Calculated properties

We ran DFT (LDA) on the 8-formula-unit perovskite BaZrO₃ cell containing 2 La in place of Ba and 1 vacant Ba site (lowest arrangement found, stress-free, space group Pm, pseudocubic axes a ≤ b ≤ c, single domain at 0 K and fixed strain) (remark: the same calculation in r2SCAN+rVV10 missed its lab check; the cell is polar, so this may be a frozen ferroelectric's response) and found that its lowest principal static permittivity is 32.8, its middle principal static permittivity is 33.3 and its highest principal static permittivity is 51.9.

We ran LAK on r²SCAN geometries on a Ga atom (bonded to 4 O; 2.99 Å from the defect) at interstitial H (charge -1; as a hydroxyl; nearest metals Ga at 2.5 Å, Zn at 2.5 Å, Zn at 2.5 Å, Ga at 3.0 Å and Ga at 3.0 Å) in amorphous gallium zinc oxide with an atomic Ga:Zn ratio of 2:1 (remark: such values missed their lab check; a learned potential made the glass; metals trap two of the electrons; includes a lasting rearrangement of the glass) and found that its quadrupole coupling C_Q of ⁷¹Ga is -16.4 MHz.

When an O vacancy near the interface of amorphous Al₂O₃ on monolayer MoS₂ (6.2 Å into the amorphous Al2O3 from interface 1, total charge 0, reaction: the O vacancy + H2 → 2 H on its cations) is calculated with HISS (remark: one path at one site in one model; may include a change elsewhere in the stack; the climb out of an intermediate well exceeds this barrier; more than one step, with one saddle converged; not checked against measurements), the forward barrier is 0.19 eV.

When an extra He atom in amorphous Ti35Al15N50 (mean over cells) is calculated with r²SCAN on a learned potential's geometries (remark: a learned potential made the glass; too high, as those sites weren't relaxed in DFT), the median energy of its other sites above the most stable is 1.77 eV.

We ran RPBE on r²SCAN geometries on magnesium diffusing by the vacancy mechanism in AlCTa₂ [No. 194] (on Al's site, paired with a vacancy of Al) (remark: the same calculation in r2SCAN missed its lab check; diffusion in real samples may be far faster) and found that its activation energy of diffusion with equilibrium vacancies (against bulk Al) is 3.56 eV.

We ran DFT (r2SCAN) on InP (F-43m) at a substitutional Hg doping level of 3.1×10²⁰ cm⁻³ (In-site dopant fraction x = 1.56%) (periodic array of neutral dopants, at the undoped r2SCAN+rVV10 lattice, no spin-orbit coupling) (remark: not checked against measurements) and found that its band velocity relative to the undoped band's (corrected for the array's band folding, at the Fermi surface) is 0.94, its spectral weight kept by the unfolded band (at the Fermi surface) is 84 %, its share of the band on Hg (at the Fermi surface) is 3.9 % and its share of the band on the replaced atom before doping (at the Fermi surface) is 0.4 %.

When ferroelectric orthorhombic (Pca2_1) Hf₀.₅Zr₀.₅O₂(111) sandwiched between short-circuited Pt(111) electrodes (6 cation planes thick, ordered alloy, fcc Pt strained to fit the film, abrupt single-domain model, polarization counted from cubic fluorite, with 1/2 N added for each outermost cation at its top interface, polarized toward the top interface) is calculated with PBEsol on r²SCAN+rVV10 geometries (remark: the same calculation in HSE06 missed its lab check; an electrode reconstructed), the electron barrier (interface that the polarization points away from) is 2.09 eV, the electron barrier (interface that the polarization points toward) is 1.83 eV, the hole barrier (interface that the polarization points away from) is 1.96 eV and the hole barrier (interface that the polarization points toward) is 2.22 eV.

We ran DFT-PBEsol on a lone Sb ad-atom on Mo(211) (remark: not checked against measurements) and found that its adsorption energy from the free atom (negative if bound) is -5.504 eV.